Crystal  Space group  Functional  Remark  Pugh ratio (K/G)  vl [km/s]  Transverse speed of sound [km/s]  Mean sound velocity vm [km/s]  Debye temperature [K]  Lower limit of lattice thermal conductivity [W/(m·K)]
Rb2ThF6  P-62m, hexagonal  r2SCAN  -  2.32  3.68  1.93  2.16  248  0.63
Mn4SnTe8  R-3m, rhombohedral  r²SCAN+rVV10  metallic, and in good metals electrons carry most of the heat  1.77  2.93  1.66  1.85  179  0.37
PbVO3Cl  Pnma, orthorhombic  r²SCAN+rVV10  -  2.25  3.60  1.91  2.13  254  0.66
Sr2Ni4SnSi  P-3m1, trigonal  r2SCAN  metallic, and in good metals electrons carry most of the heat  2.27  4.56  2.40  2.68  294  0.71
YAuBi2  P4/nmm  r²SCAN+rVV10  metallic, and in good metals electrons carry most of the heat  3.32  2.99  1.39  1.56  158  0.37
Ag5In2O6  P-31m  r2SCAN  metallic, and in good metals electrons carry most of the heat  6.18  4.42  1.61  1.83  226  0.73
Sr2FeInO5  Cmc2_1, orthorhombic  r²SCAN+U  -  1.92  5.66  3.14  3.50  435  1.2
BaAu6Ge  R-3m, rhombohedral  r2SCAN  metallic, and in good metals electrons carry most of the heat  5.72  2.90  1.09  1.24  130  0.35
Ba2SrAl2Si2  Immm, orthorhombic  r2SCAN  metallic, and in good metals electrons carry most of the heat  1.53  4.34  2.57  2.84  272  0.54
Sr2CoRuO6  C2/m, monoclinic  r²SCAN+U  -  2.15  6.65  3.56  3.98  518  1.5
NbNiRhCu  I-4m2, tetragonal  r2SCAN  metallic, and in good metals electrons carry most of the heat  2.78  5.80  2.86  3.21  403  1.1
Li2MnF5  C2/c, monoclinic  r²SCAN+U  -  2.08  5.38  2.91  3.25  442  1.3